Calculations on tetragonal HgZn₂SSe₂ (space group I4̄m2) with AM05 yield a hole conductivity effective mass (directional harmonic mean) of 0.161 mₑ, an isotropic shear modulus μ (Hill approximation) of 19.32 GPa, a Hill Young's modulus E_H of 52.32 GPa, an elastic stiffness c11 of 90.70 GPa and an elastic stiffness c12 of 34.45 GPa.

Calculations on Sr2YSbO6 (space group R-3) with hybrid DFT (HSE06) yield an a of 5.860 angstrom, a unit-cell edge length c of 14.14 angstrom, a crystal density of 5.707 g/cm3, a mean nearest-neighbour (NN) spacing of 2.115 angstrom and a minimum distance between any two atoms of 1.982 angstrom.

With GAM, we obtain for the (001) surface of IrCo2 (space group C2/m) (11.6 Å film) a DOS within ~0.2 eV of E_F of 1.097 states/eV per atom, a DOS spin polarization near E_F of -58.73 % and a maximum spin magnetic moment on a single atom of 1.996 μ_B.

With DFT (PBEsol), we obtain for the double perovskite Ca₂ScSbO₆ (010) surface (thickness t = 11.3 Å) a calculated electronic band gap of 2.42 eV.